| Crystal | Space group | Case | Functional | Remark | Result |
|---|---|---|---|---|---|
| HF-adsorbed hydroxylated m-HfO2 (001) surface, 7.6 bridging OH groups/nm² | - | coverage 0.95 per nm², reacted: split into F (on Hf) and H (on O), 1 F-H bond opened | HSE06-D3//r2SCAN+rVV10 | not checked against measurements; other products may be lower | reactive adsorption energy from the gas (negative if exothermic) -1.53 eV |
| disilicon dinitride oxide (Si2ON2) | Cmc21 | Re at the Si position | DD-RSH-CAM | - | distance from the Re atom to its nearest neighbour, N (charge -3) 1.63 Å; displacement of the Re atom from the lattice site (charge -3) 1.00 Å; distance from the Re atom to its nearest neighbour, N (charge -4) 1.76 Å; displacement of the Re atom from the lattice site (charge -4) 0.56 Å |
| amorphous Si3N4 with 4.3 NH2 and 4.3 NH per nm² | - | reaction [CH2O3S]H* + RuO4 → [CH2O3S]ORuO2(OH)* at a full inhibitor layer of methanesulfonic acid (bound by MeSO3H + NH2* → CH3SO3* + NH3; 3.4 per nm²), 1.16 nm² cell | r2SCAN+rVV10 | an unconfirmed saddle; one patch of a glass that a learned potential made; the slab has a lower form | reacting H-O distance at the transition state 1.11 Å; reacting C-O distance at the transition state 2.13 Å; reacting C-H distance at the transition state 1.50 Å |
| GeAsSe | Pnna | interstitial Si | r2SCAN+rVV10 | the guest may have taken a host atom's site | distance from the Si atom to its nearest neighbour, Ge (charge 0) 2.36 Å |